Calculated properties

Formula; Space group; System; Theory; Theoretical bandgap [eV]
Zr₂Co₂Sn (110); Cmmm; d_slab = 7.4 Å; DFT (r2SCAN); 0.00
FrLuSe2; R-3m; (11-20) surface, 10.3 Å film; DFT (PBEsol); 1.62
BaMgAg₂In (100); I4̄m2; d_slab = 6.8 Å; DFT (r2SCAN); 0.00
PtAu₅ (010); Cmmm; d_slab = 6.0 Å; HSE03; 0.00